Computed values

[HSE06] Ti3WAl2 [No. 164]: cell volume per atom = 15.8 A^3/atom
[BLYP+D3(BJ)+SOC] NaCdIrH6 [No. 216]: cell volume per atom = 9.0 A^3/atom